- tetragonal Cu₂CaP (space group #119): hybrid DFT (HSE06) formation energy from the elements -0.47 eV per atom
- trigonal Fe₅ZrO₃ (space group #157): hybrid DFT (HSE06) formation energy from the elements -1.05 eV per atom
- SnPb4Se4Te (space group R3m): r²SCAN+rVV10 formation energy from the elements -0.59 eV per atom
- Au2InGaSe4 (space group I-42m): rMS-RPBEl formation energy from the elements -0.21 eV per atom
- KZnSb (space group P4/nmm): DFT (r2SCAN) (remark: doubtful: it includes the strain energy of another functional's geometry) formation energy from the elements -0.46 eV per atom
- Mg6Ga2N (space group Fm-3m): DFT (r2SCAN) formation energy from the elements -0.32 eV per atom
- tetragonal In₅ZnHf₂Li₄ (space group #139): DFT (r2SCAN) formation energy from the elements -0.27 eV per atom
- cubic SnZrBa₂O₆ (space group #225): DFT (LDA) formation energy from the elements -3.14 eV per atom
- tetragonal ZnAgPd (space group #107): r²SCAN+rVV10 formation energy from the elements -0.29 eV per atom
- orthorhombic SnCu₂Ag (space group #38): SOGGA formation energy from the elements -0.01 eV per atom
- rhombohedral ScAsS₃ (space group #161): DFT-PBEsol formation energy from the elements -1.00 eV per atom
- AgCu3 (space group Pmmm): hybrid DFT (HSE06) (remark: doubtful: it includes the strain energy of another functional's geometry) formation energy from the elements 0.07 eV per atom
- trigonal LaNaTe₂ (space group #164): AM05 formation energy from the elements -1.35 eV per atom
- Cs2AgBiCl6 double perovskite (space group Fm-3m): DFT (r2SCAN) formation energy from the elements -1.57 eV per atom
- monoclinic ordered YHf₀.₇₅Zr₀.₂₅Bi (space group #12): DFT-PBEsol formation energy from the elements -0.57 eV per atom
- tetragonal Al₄BaGeSi₂ (space group #123): hybrid DFT (HSE06) formation energy from the elements -0.10 eV per atom
- La5Lu3O12 (space group Pm): DFT (r2SCAN) formation energy from the elements -3.60 eV per atom
- CoAlF6 (space group R-3): SCAN+rVV10 (remark: doubtful: it includes the strain energy of another functional's geometry) formation energy from the elements -3.00 eV per atom
- trigonal Mo₆N (space group #162): DFT-PBEsol formation energy from the elements -0.01 eV per atom
- Ti3Os (space group Immm): DFT (r2SCAN) formation energy from the elements -0.45 eV per atom
- rhombohedral Al₂ZnSiO₆ (space group #146): DFT-PBEsol formation energy from the elements -2.65 eV per atom
- orthorhombic ZnCoZr (space group #63): MACE-MPA-0 (machine-learned potential) formation energy from the elements -0.37 eV per atom
- antiperovskite PdFe₃N: SCAN formation energy from the elements -0.23 eV per atom
- hexagonal AuMgAs (space group #186): DFT-PBEsol formation energy from the elements -0.36 eV per atom
- cubic InPdZr₆ (space group #200): DFT (LDA) formation energy from the elements -0.34 eV per atom
- monoclinic SnGa₂Te₄ (space group #12): AM05 (remark: doubtful: it includes the strain energy of another functional's geometry) formation energy from the elements -0.18 eV per atom
- tetragonal ordered ScTa₀.₅Nb₀.₅Ge (space group #115): DFT (r2SCAN) formation energy from the elements -0.70 eV per atom
- hexagonal GaP (gallium phosphide) (space group #187): RPA@r²SCAN formation energy from the elements 0.14 eV per atom; vs observed: GaP (zincblende, F-43m): formation enthalpy -0.5203 eV/atom (298.15 K)
- monoclinic Al₂S₂Se (space group #12): DFT (LDA) formation energy from the elements -1.04 eV per atom
- rhombohedral Al₆GaAs₇ (space group #160): DFT (LDA) formation energy from the elements -0.47 eV per atom
- tetragonal Ba₂OTe (space group #129): MACE-MPA-0 (machine-learned potential) formation energy from the elements -2.24 eV per atom
- hexagonal Ti₆BAs₂ (space group #189): DFT (r2SCAN) formation energy from the elements -0.90 eV per atom